Calculated properties

crystal  space group  case  lab value  method  remark  result
Ac2Si2S7  P-1  -  -  DFT-HSE06  -  calculated energy gap 3.4 eV
monoclinic Y5Ag2 intermetallic  C2/c  (20-1)-oriented surface  -  DFT-r2SCAN  -  workfunction 3.3 eV
orthorhombic Al3SbTe3  Pmn21  -  -  r2SCAN+rVV10  -  atomic volume 31 Å^3/atom
trigonal cobalt silicide Co2Si5  P-3m1  -  -  DFT-r2SCAN  -  net spin moment 0.0 μB/atom
Li2ZnNi3O8  P213  -  -  DFT-r2SCAN  -  heat of formation -1.4 eV per atom
orthorhombic HfGa intermetallic  Pnma  -  -  DFT-r2SCAN  -  net spin moment 0.0 μB/atom
trigonal Mo4PoTe7  P-3m1  -  -  DFT-r2SCAN  -  high-frequency dielectric constant ε_∞ (r2SCAN) 15.72
hexagonal barium vanadium oxide Ba10V6O25  P-6  (10-11)-oriented surface  -  r2SCAN+rVV10  -  surface energy σ 0.7 J/m2
orthorhombic HgCd2SeS2  Cmc21  -  -  r2SCAN+rVV10  -  crystal density 5.98 g/cc; E_hull (compound itself excluded from the hull) 29 meV atom⁻¹; E_coh 2.62 eV per atom
tetragonal tantalum indium selenide Ta16InSe7  P4mm  (001)-oriented surface, slab: large  -  RPBE  relaxed again to a c axis 27% longer than its try's  adsorption energy of atomic hydrogen at the GGA-RPBE level 0.18 eV; adsorption energy of atomic nitrogen at the GGA-RPBE level -1.32 eV; DFT-RPBE ΔΔE_ads(H − N) 1.51 eV
wurtzite-stannite Cu2CdSiS4  -  -  -  DFT-r2SCAN  -  B_0 80 GPa
hexagonal barium gallium carbide Ba7Ga6C36  P-62m  -  -  DFT-r2SCAN  -  B_0 100 GPa
monoclinic calcium tungsten oxide Ca2WO5  P21/c  -  -  DFT-r2SCAN  -  net spin moment 0.0 μB/atom
orthorhombic ruthenium osmium phosphide RuOsP  Pnma  -  -  DFT-r2SCAN  -  B_0 259 GPa
rhombohedral rubidium potassium tin oxide RbKSn2O3  R-3m  -  -  r2SCAN+rVV10  -  atomic volume 22 Å^3/atom
LaPt4Hg  Cmmm  (131) surface  -  DFT-r2SCAN  -  workfunction 4.4 eV
tetragonal lead hafnium zirconium nitride Pb2Hf2ZrN3  I4/mmm  spin polarisation off  -  DFT-r2SCAN  -  heat of formation -1.2 eV per atom
AuGaO2  P63/mmc  -  -  r2SCANh  -  heat of formation -1.3 eV per atom
Al2S3  R32  -  Al2S3 (P61): formation enthalpy -724 kJ/mol (single crystal, 298 K)  vdW-DF3-opt2  -  heat of formation -1.1 eV per atom
RHO-type zeolite silica  -  -  SiO2 (amorphous, glass): shear modulus 31 GPa; SiO2 (amorphous, vitreous): Young's modulus 73 GPa (298 K)  DFT-r2SCAN  -  shear modulus 15 GPa; modulus of elasticity 41 GPa
tetragonal Ba2Sr2Hf3Nb4O15  P4/mmm  -  -  DFT-r2SCAN  -  net spin moment 0.0 μB/atom
hexagonal LaTa7O19 (lanthanum heptatantalate)  P-6c2  -  -  DFT-r2SCAN  -  crystal density 8.40 g/cc; E_hull (compound itself excluded from the hull) -14 meV atom⁻¹; E_coh 7.42 eV per atom
orthorhombic yttrium gallium sulfide Y3GaS6  Cmc21  -  -  the study of doping limits (r2SCAN, against HSE06's band edges)  -  p-type doping limit above the VBM 0.41 eV; n-type Fermi-level pinning position below the conduction band edge 0.37 eV
TaMoN  P4/nmm  dilute Cu solute  -  DFT-r2SCAN  -  enthalpy of solution of Cu 1.09 eV; E_sol(Cu) at the solubility limit 1.09 eV; ΔV_rel(Cu) 0.0 Å3; heat of solution at saturation minus that from the element 0.00 eV